compound & case & functional & remark & energy of the transition state less that on the clean surface, both relative to the gas [eV] \\
\hline
MoOF* → MoF* + O* on Mo(110) already carrying 7.1 × 10¹⁴ N adatoms/cm² & supercell area of 1.12 nm² & RPBE//rev-vdW-DF2 & the barrier may be too high, as the path starts above the reactants' lowest state; the saddle has no imaginary mode on a rigid slab & 0.45 \\
the reaction H2* → 2 H* on Ni/Si-terminated NiSi(111) precovered with 5.2 H per nm² & 1.16 nm² cell & optB88-vdW//rev-vdW-DF2 & the same calculation in rev-vdW-DF2 missed its lab check on clean surfaces' barriers; the layer rearranges into a higher form than its reference, and a lower one may exist; the search may have missed a lower arrangement of the layer; it binds differently on the clean surface & 0.48 \\
reaction Ir(acac)3* → Ir(acac)2* + acac* on Ir(111) precovered with 1.9 acac per nm² & 1.61 nm² cell, acac: acetylacetonate & r2SCAN+rVV10//rev-vdW-DF2 & the same calculation in rev-vdW-DF2 missed its lab check on clean surfaces' barriers; the barrier may be too high, as the path starts above the reactants' lowest state; the clean surface was searched harder than the layer; DFT didn't follow the whole path; it binds differently on the clean surface; the clean surface's value is doubtful & 1.75 \\
elementary step H2O* → OH* + H* over Ru(0001) in the presence of 1.3 adsorbed PhEt molecules per nm² & 1.59 nm² cell, PhEt: ethylbenzene & r2SCAN+rVV10//rev-vdW-DF2 & the same calculation in rev-vdW-DF2 missed its lab check on clean surfaces' barriers; the clean surface's cell may differ in width & -0.16 \\
reaction Rh(CO)* → Rh* + CO* on Rh(111) precovered with 9.9 AlCl per nm² & supercell area of 1.01 nm² & rev-vdW-DF2 & this method missed its lab check on clean surfaces' barriers & 1.09 \\
reaction H2* → 2 H* on Al/Ni-terminated NiAl(110) precovered with 7.5 Cl per nm² & supercell area of 0.94 nm² & optB88-vdW//rev-vdW-DF2 & the same calculation in rev-vdW-DF2 missed its lab check on clean surfaces' barriers; it binds differently on the clean surface & -0.27 \\
reaction MoO2Cl2* + H* → MoO2Cl* + HCl* on Si-terminated tetragonal MoSi2(112) precovered with 7.3 H per nm² & supercell area of 1.24 nm² & optB88-vdW//rev-vdW-DF2 & the same calculation in rev-vdW-DF2 missed its lab check on clean surfaces' barriers; the barrier may be far too high, as the path may not begin at the reactant's lowest pose; the surface itself rearranges; the layer rearranges into a higher form than its reference, and a lower one may exist; the clean surface's value is doubtful & 0.88 \\
reaction Si3H8* → SiH3SiH2* + SiH3* on Si-terminated C54-TiSi2(111) precovered with 10.3 Cl per nm² & supercell area of 1.36 nm² & rev-vdW-DF2 & this method missed its lab check on clean surfaces' barriers; the layer has a lower arrangement that the search missed; the saddle has no imaginary mode on a rigid slab; the surface itself rearranges; counts from the reactant's rearranged layer; the top may be too high, as its layer is in a higher form than the reactant's; may include a further rebuilding of the surface; it binds differently on the clean surface & 2.38 \\